DFT results

Mn₆Mg₄BaO₁₅ [Im3̄m, no. 229] by r2SCAN+U => free-carrier plasma frequency 1.82 eV, root-mean-square Fermi velocity 4.76 ×10⁵ m/s, ρλ 71.6 ×10⁻¹⁶ Ω m², spin polarization of the current 100 %
K2UWO6 [I4/mmm] by HSE06 => max abs(m) in U atomic spheres 0.88 μ_B, max abs(m) in W atomic spheres 0.37 μ_B